- NbZrC₂ [R3̄m, rhombohedral]: DFT-r2SCAN ρ 7.16 g cm⁻³, E_hull (compound itself excluded from the hull) -4 meV/atom, cohesion energy 7.68 eV/atom, Fermi-level density of states 0.31 per eV per atom
- SnBe₄S₄ [I4/m, tetragonal]: r2SCAN+rVV10 ρ 3.30 g cm⁻³, E_hull (compound itself excluded from the hull) 485 meV/atom, cohesion energy 4.09 eV/atom, Fermi-level density of states 0.32 per eV per atom
- AlInSrO₄ [P2₁2₁2₁, orthorhombic]: DFT-r2SCAN ρ 5.28 g cm⁻³, E_hull (compound itself excluded from the hull) 71 meV/atom, cohesion energy 5.45 eV/atom
- Bi₄Zn₃Ba₃ [P2₁/m, monoclinic]: DFT-r2SCAN ρ 6.91 g cm⁻³, E_hull (compound itself excluded from the hull) 43 meV/atom, cohesion energy 2.65 eV/atom, Fermi-level density of states 0.06 per eV per atom
- BiInNb₃ [I4/mmm, tetragonal]: r2SCAN+rVV10 ρ 9.86 g cm⁻³, E_hull (compound itself excluded from the hull) 143 meV/atom, cohesion energy 5.05 eV/atom, Fermi-level density of states 0.71 per eV per atom
- Fr₆Te₂S [I4/mmm, tetragonal]: r2SCAN+rVV10 ρ 5.38 g cm⁻³, E_hull (compound itself excluded from the hull) 36 meV/atom
- SbAsO₅ [P2₁2₁2₁, orthorhombic], NSP calculation: r2SCAN+rVV10 ρ 5.33 g cm⁻³, cohesion energy 4.11 eV/atom
- InBi₃Te₆ [C2/m, monoclinic]: r2SCAN+rVV10 ρ 6.95 g cm⁻³, E_hull (compound itself excluded from the hull) 19 meV/atom, cohesion energy 2.82 eV/atom
- calcium fluoride [Fm3̄m, cubic]: DFT-r2SCAN ρ 3.22 g cm⁻³, E_hull (compound itself excluded from the hull) -1359 meV/atom, cohesion energy 5.53 eV/atom [observed: density = 3.18 g/cm³ (cubic, 293 K), cohesive energy = 1548 kJ/mol (298 K, enthalpy of atomization at 25 C)]
- AlZnN [P6₃/mmc, hexagonal]: DFT-r2SCAN ρ 4.65 g cm⁻³, E_hull (compound itself excluded from the hull) 328 meV/atom, cohesion energy 4.04 eV/atom, Fermi-level density of states 0.21 per eV per atom
- KCo2Te2 [Cmcm]: DFT-r2SCAN ρ 5.42 g cm⁻³, E_hull (compound itself excluded from the hull) 86 meV/atom, cohesion energy 3.33 eV/atom
- TiMgLaN₃ [I4mm, tetragonal]: DFT-r2SCAN ρ 5.20 g cm⁻³, E_hull (compound itself excluded from the hull) 127 meV/atom, cohesion energy 5.54 eV/atom
- TaZr₄B₂ [Pm, monoclinic]: DFT-r2SCAN ρ 7.83 g cm⁻³, E_hull (compound itself excluded from the hull) 97 meV/atom, cohesion energy 6.54 eV/atom, Fermi-level density of states 0.32 per eV per atom
- Mn₂ThSi₂ [I4/mmm, tetragonal]: DFT-r2SCAN ρ 7.49 g cm⁻³, E_hull (compound itself excluded from the hull) -104 meV/atom, cohesion energy 4.98 eV/atom, Fermi-level density of states 0.36 per eV per atom
- ordered NiHf₀.₅Zr₀.₅S₃ [P2/m, monoclinic]: r2SCAN+rVV10 ρ 5.15 g cm⁻³, E_hull (compound itself excluded from the hull) 55 meV/atom, cohesion energy 5.32 eV/atom, Fermi-level density of states 0.24 per eV per atom
- WTa₃Zr₂ [R3̄m, rhombohedral]: DFT-r2SCAN ρ 12.73 g cm⁻³, E_hull (compound itself excluded from the hull) 46 meV/atom, cohesion energy 7.20 eV/atom, Fermi-level density of states 1.48 per eV per atom
- PaFe4Ni8 [I4/mmm]: DFT-r2SCAN ρ 9.72 g cm⁻³, E_hull (compound itself excluded from the hull) 37 meV/atom, cohesion energy 4.97 eV/atom, Fermi-level density of states 0.73 per eV per atom
- Zr₁₆N₁₅ [Im3̄m, cubic]: DFT-r2SCAN ρ 7.19 g cm⁻³, cohesion energy 7.14 eV/atom, Fermi-level density of states 0.356 per eV per atom
- C3Sb4 [P-3m1]: r2SCAN+rVV10 ρ 5.45 g cm⁻³, E_hull (compound itself excluded from the hull) 29 meV/atom, cohesion energy 4.87 eV/atom, Fermi-level density of states 0.07 per eV per atom
- Al5BiP4 [Pna21]: r2SCAN+rVV10 ρ 3.49 g cm⁻³, E_hull (compound itself excluded from the hull) 50 meV/atom, cohesion energy 4.08 eV/atom
- PtNi₃Fe₄Si₁₆ [P4/mmm, tetragonal]: DFT-PBEsol ρ 5.53 g cm⁻³, E_hull (compound itself excluded from the hull) 33 meV/atom, Fermi-level density of states 0.35 per eV per atom
- ScS2 [P21/c]: r2SCAN+rVV10 ρ 3.46 g cm⁻³, E_hull (compound itself excluded from the hull) 140 meV/atom, cohesion energy 5.16 eV/atom
- Cu2Mg2O3 [Pm]: DFT-r2SCAN ρ 5.30 g cm⁻³, E_hull (compound itself excluded from the hull) 31 meV/atom, cohesion energy 4.71 eV/atom, Fermi-level density of states 0.11 per eV per atom
- Bi₂AgTe₄ [Cm, monoclinic]: r2SCAN+rVV10 ρ 7.79 g cm⁻³, E_hull (compound itself excluded from the hull) 15 meV/atom, cohesion energy 2.80 eV/atom, Fermi-level density of states 0.21 per eV per atom